crystal  case  functional  remark  result
Ge(111):H (1 H per topmost Ge)  ordered monolayer of the alkyne C6H10 (Ge-H* + R-C≡CH → Ge-CH=CHR*, R = butyl), molecular coverage 3.61 nm⁻², 1 per periodic cell  r²SCAN+rVV10 on rev-vdW-DF2 geometries  this kind of calculation missed its lab check; such changes were mostly too negative  work function shift ΔΦ on coating (vacuum-level step, excluding band bending) -0.86 eV
reaction Ir(MeCp)(cod)* → Ir(MeCp)* + cod* on Ir(211) precovered with 7.7 NH per nm²  1.82 nm² cell, cod: 1,5-cyclooctadiene  optB88-vdW//rev-vdW-DF2  the same calculation in rev-vdW-DF2 missed its lab check on clean surfaces' barriers; DFT didn't follow the whole path; it binds differently on the clean surface; the clean surface's value is doubtful  change in apparent activation energy relative to the clean surface, both measured from the gas phase 3.63 eV
Mn diffusion in bulk hcp Ru  -  RPBE  the same calculation in r2SCAN missed its lab check  ΔE_sub of Mn relative to the most stable Mn state there 0.00 eV; ΔE(Mn_Ru–V_Ru) vs. the lowest-energy Mn configuration there 2.65 eV
4H-SiC(11-20) with all other surface sites terminated by H  reaction AlCl3(g) → AlCl2* + Cl* (dissociative adsorption; AlCl2 goes to the C atom and Cl to the Si atom) at two bonded surface atoms (bare Si and bare C), lateral cell size 1.07 nm²  r²SCAN+rVV10  -  zero-point correction to the overall reaction energy from separated reactants to product 0.06 eV